Simulation summary

| Compound | Symmetry | System | Functional | Theoretical band gap E_g [eV] | expt. |
|---|---|---|---|---|---|
| Sr2TiN2F2 | I4/mmm | under 10 GPa | DFT-PBE | 0.23 | - |
| wurtzite BeTe | P63mc | -2.25% biaxial strain in the (0001) plane | DFT-PBEsol | 1.81 | unstrained BeTe (zinc blende, F-43m): band gap 2.8 eV (300 K, indirect, optical reflection) |